h-HfRuP by r2SCAN → net moment 0.0 μB per atom
NaMn2AlO4 (I-42m) by r2SCAN → net moment 0.0 μB per atom